When RuS2 (Pa-3) is measured, the smallest direct gap is 1.85 eV. With HSE06, we obtain for pyrite-type RuS2 a calculated smallest direct gap of 2.184 eV.
In experiments on ZnS (sphalerite, F-43m), the band gap is 3.6 eV. Calculations on 15R-ZnS (R3m) with AM05+U yield a calculated smallest direct gap of 2.692 eV.
Calculations on 2H-CuAlO2 (at 4 GPa) with PBEsol yield a calculated smallest direct gap of 2.505 eV.
Calculations on PbS2 (Fd-3m) (at the lattice parameters of SnS2) with r2SCAN yield a calculated smallest direct gap of 0.357 eV.
With HSE06, we obtain for Ba2LuPO6 (Fm-3m) (-0.8% biaxial strain in the (001) plane) a calculated smallest direct gap of 6.269 eV, an energy relative to the unstrained cell of 1.654 meV/atom and a mean in-plane stress, positive in tension of -2.678 GPa.
With RS-DDH, we obtain for KSnS3 (P-1) (-4.5% biaxial strain in (001), no Poisson relaxation) a calculated smallest direct gap of 3.087 eV.
Calculations on Hf2GeN4 (I-42d) (uniaxial strain ∥ [001]: +2.4%, transverse dimensions constant) with HSE06 yield a calculated smallest direct gap of 2.836 eV, an energy relative to the unstrained cell of 6.576 meV/atom and a uniaxial stress, positive in tension of 6.602 GPa.
With MVS, we obtain for Al5C3N (P6_3mc) (+3% biaxial strain parallel to (10-10)) a calculated smallest direct gap of 2.007 eV.
Calculations on Mg2Pb2SnS5 (R3m) (-2.4% uniaxial strain along [0001]) with PBEsol yield a calculated smallest direct gap of 0.481 eV.
Calculations on In2Al3N5 (R-3m) with DD-PBE0 yield a calculated smallest direct gap of 3.492 eV.
With r2SCAN+rVV10, we obtain for Cs2SrPb2Se4 (C2/m) a calculated smallest direct gap of 1.419 eV.
Experimentally, unstrained As2Se3 (phase not stated) has a smallest direct gap of 2.2 eV (single crystal, optical absorption and photoconduction). Calculations on As2Se3 (R-3m) (+3.6% biaxial strain parallel to (0001)) with N12-SX yield a calculated smallest direct gap of 0.641 eV.
Calculations on FrCs3Br4 (Cmmm) with HSEsol yield a calculated smallest direct gap of 5.304 eV.
Calculations on ordered In0.125Ga0.375Al0.5As (R3m) (at the lattice parameters of InGa3Al4P8) with HSE06 yield a calculated smallest direct gap of 1.870 eV.
Calculations on In3AlP3As (Pmm2) with LDA yield a calculated smallest direct gap of 0.751 eV.
Calculations on In6AsSb5 (Pmm2) (at the lattice parameters of Ga6AsSb5) with rev-vdW-DF2 yield a calculated smallest direct gap of 0.270 eV.
With HSE06, we obtain for ordered Ge0.6875Si0.3125 (P3m1) a calculated smallest direct gap of 0.887 eV.
With HSE06, we obtain for TiSiC2 (P3m1) (at 3 GPa) a calculated smallest direct gap of 1.725 eV.
With DSH, we obtain for Li9NSe3 (Pm-3m) a calculated smallest direct gap of 3.903 eV.
With HISS, we obtain for Si4S7O (P1) (at the lattice parameters of Ge4S7O) a calculated smallest direct gap of 4.635 eV.
Calculations on ordered Cd0.2Hg0.4Zn0.4S (R3m) with B1WC yield a calculated smallest direct gap of 1.201 eV.
Calculations on ordered BiTa0.5Nb0.5O4 (P2) with r2SCAN+D3(BJ) yield a calculated smallest direct gap of 2.715 eV.
Calculations on CaHg2Zn2Te5 (R3m) with HSE06 yield a calculated smallest direct gap of 1.027 eV.
Calculations on ordered Rb2S0.5Se0.5 (P4/mmm) (+1% biaxial strain in (001), no Poisson relaxation) with HSE06 yield a calculated smallest direct gap of 2.748 eV, an energy relative to the unstrained cell of 0.802 meV/atom and a mean in-plane stress, positive in tension of 0.363 GPa.